First-principles data

Crystal	Symmetry	System	Theory	Remark	Theoretical largest gap near EF [eV]
CuIn2Se3Cl	P1	neutral In vacancy (site 2 of 2), 35-atom cell	RS-DDH	doubtful	1.221